Simulation summary

CaCdZn2Br8 [P-1] | HSE06 (remark: doubtful: it includes the strain energy of another functional's geometry) | mixing energy relative to CdZnBr4 and CaZnBr4 in the C2/m structure 2.330 meV atom⁻¹